{"formula": "amorphous SiO2 with 4.1 OH per nm²", "case": "reaction Ru(tmm)(CO)3 → Ru(tmm)(CO)2* + CO (Ru(tmm)(CO)3 = tricarbonyl(trimethylenemethane)ruthenium) at a full inhibitor layer of trimethoxy(propyl)silane (bound by Si(nPr)(OMe)3 + H* → SiC5H13O2* + CH4O; 2.8 per nm²), 1.45 nm² cell", "xc": "ωB97M-V//r²SCAN+rVV10", "remark": "not checked against measurements; a structure isn't fully relaxed; from a constrained structure, not a true saddle; one patch of a glass that a learned potential made; the slab has a lower form", "transition-state energy (relative to the separated reactants) [eV]": 5.87, "activation barrier (from the adsorbed state) [eV]": 6.38, "shift of the transition-state energy by the inhibitor (inhibited less uninhibited surface, each at its best site) [eV]": 5.03}